Computed values

Crystal  Space group  Theory  avg. NN distance at the Mg site (4 neighbors) [Å]
Cd2Mg2SeS3  C2  HSE06  2.483